Computed values

interstitial-type O defect near the boundary of non-crystalline HfO2 on non-crystalline In2O3, 1.1 Å into the amorphous In2O3 from interface 2, bonded to 2 In + 1 O at charge +2, bonded to 1 Hf + 3 In at charge -2; HISS (remark: one site in one model; one charge is only metastable; the glass itself may hold the carrier; includes a wider rearrangement of the stack; the defect moves or rebonds away from this site; not converged with the cell's size; the same calculation in HSE06 missed its lab check); E(0/-1) − EV, with EV of amorphous In2O3: 3.09 eV